At the r2SCAN level, PdNiGe (P-62m) (remark: the crystal is unstable) shows an energy given off on taking up solid S of 0.61 eV per atom. At the r2SCAN level, FeTaP (Pnma) shows an energy given off on taking up solid S of 1.25 eV per atom.